Calculated properties

[r²SCAN+rVV10] GeS (space group Amm2), Ga_Ge center (4-fold site), 1 out of 12: a-axis length = 3.550 Å, b-axis lattice constant = 8.873 Å, lattice parameter c = 8.063 Å, average of the 4 shortest interatomic distances from the doping site = 2.600 Å, atomic volume change ΔΩ/Ω0 = -0.871 %
[r2SCAN meta-GGA] c-Na3PSe4, S_Se center, 1 out of 16: a-axis length = 7.294 Å, mean dopant–nearest-neighbour distance = 2.046 Å, atomic volume change ΔΩ/Ω0 = -0.638 %
[r2SCAN meta-GGA] Sc4SiTe3 (space group I4/mmm), Ni_Si center, 1 out of 4: a-axis length = 5.764 Å, lattice parameter c = 11.77 Å, average of the 6 shortest interatomic distances from the doping site = 2.648 Å, atomic volume change ΔΩ/Ω0 = 0.093 %
[r2SCAN meta-GGA] Pd4AuCu (space group P4/mmm): a-axis length = 2.784 Å, lattice parameter c = 11.44 Å, mass density = 12.85 g/cm3, average nearest-neighbour interatomic distance = 2.690 Å, shortest interatomic contact = 2.600 Å
[DFT (PBEsol)] LaScPd2Ga2, (10-10) thin film, film thickness ~12 Å: a-axis length = 4.432 Å, b-axis lattice constant = 6.841 Å, average nearest-neighbour interatomic distance = 2.674 Å, distance between the outermost atomic planes = 10.25 Å
[r2SCAN meta-GGA] VAu3 (space group I4/mmm), Ni_Au center (site 1 of 2), 1 out of 24: a-axis length = 4.103 Å, lattice parameter c = 7.913 Å, average of the 12 shortest interatomic distances from the doping site = 2.800 Å, atomic volume change ΔΩ/Ω0 = -1.359 %
[r2SCAN meta-GGA] Y3Rh2AuZn3 (space group P31m): a-axis length = 7.228 Å, lattice parameter c = 3.853 Å
[r2SCAN meta-GGA] RuIrCu2Al8 (space group P422): a-axis length = 5.962 Å, lattice parameter c = 5.099 Å
[DFT (PBEsol)] Li2EuGeS4 (space group I-42m), Pb_Li center, 1 out of 8: a-axis length = 6.638 Å, lattice parameter c = 7.349 Å, average of the 4 shortest interatomic distances from the doping site = 2.804 Å, atomic volume change ΔΩ/Ω0 = 2.953 %
[r2SCAN meta-GGA] SrAg7Zn5 (space group C2): a-axis length = 10.67 Å, b-axis lattice constant = 9.392 Å, lattice parameter c = 5.187 Å
[r2SCAN meta-GGA] Rh3Ge2 (space group P-3m1): a-axis length = 4.072 Å, lattice parameter c = 5.217 Å
[DFT (PBEsol)] YScCu2O4 (space group P-3m1): a-axis length = 3.366 Å, lattice parameter c = 11.27 Å
[r2SCAN meta-GGA] BaPtBi3 (space group P1), K_Ba center, 1 out of 6: a-axis length = 6.614 Å, b-axis lattice constant = 6.610 Å, lattice parameter c = 7.135 Å, average of the 16 shortest interatomic distances from the doping site = 3.829 Å, atomic volume change ΔΩ/Ω0 = -0.684 %
[r2SCAN meta-GGA] NaAuPbTe2 (space group P-1): a-axis length = 4.986 Å, b-axis lattice constant = 7.941 Å, lattice parameter c = 8.337 Å
[r2SCAN meta-GGA] Ga5Al3P6As2 (space group Cm), Si substituting for P (site 4 of 6), 1 in 12: a-axis length = 12.97 Å, b-axis lattice constant = 3.881 Å, lattice parameter c = 13.59 Å, average of the 4 shortest interatomic distances from the doping site = 2.393 Å, atomic volume change ΔΩ/Ω0 = 0.580 %
[r²SCAN+D3(BJ)] Pt5SSe9 (space group P3m1): a-axis length = 3.710 Å, lattice parameter c = 26.13 Å